First-principles data

FeBr2Cl (Imm2) | r2SCAN+U+rVV10 shifted to the HSE06 gap | refractive index along the a axis at 589 nm 2.57 | refractive index at 589 nm for light polarized along b 2.31 | n_c(589 nm) 2.29
Rb2GdF5 (Pnma) | r2SCAN | volume per atom 18 Å³ per atom